Calculated properties

Q: What does r²SCAN give for a neutral O vacancy in SrB2PbO6 (R-3) (40-atom cell, from the pure elements)?
A: The energy of formation is 3.2 eV.

Task: estimate the HSE06 result for Pb on the Ge site (site 2 of 3) in LaYRh<sub>2</sub>Ge<sub>4</sub> (lanthanum yttrium rhodium germanide) (No. 12) (sublattice concentration 1/16).
Answer: substitutional energy 1.1 eV

Q: What does r2SCAN+rVV10 give for a neutral Ni antisite on the Br site in FrNiBr<sub>3</sub> (francium nickel bromide) (No. 194) (30 atoms/cell)?
A: The total spin magnetic moment of the cell is 11 μB and the largest atomic spin magnetic moment is 1.544 μB.

Task: estimate the WC result for the (100) surface plane of Hg<sub>5</sub>S<sub>3</sub>Se<sub>2</sub> (No. 5) (d<sub>slab</sub> = 4.7 Å).
Answer: ionization energy 5.6 eV

Task: estimate the r²SCAN result for TiAgIn intermetallic (No. 12).
Answer: heat of formation -0.1 eV per atom

Q: What does r²SCAN give for InGa2PAs2 (P3m1)?
A: The a-axis lattice constant is 4.043 Å and the lattice parameter c is 20.13 Å.

Q: What does HSE06 give for the (010) surface plane of YPdGe<sub>2</sub> (yttrium palladium germanide) (No. 11) (d<sub>slab</sub> = 8.5 Å)?
A: The calculated bandgap is 0.0 eV.

Task: estimate the r2SCAN+D3(BJ) result for vanadium on the Ta site (site 3 of 3) in Ta<sub>3</sub>WO<sub>6</sub> (tantalum tungsten oxide) (No. 146) (sublattice concentration 1/12).
Answer: spin polarisation in the vicinity of the Fermi level 3.96 %, total spin magnetic moment of the cell 0.807 μB and largest atomic spin magnetic moment 2.081 μB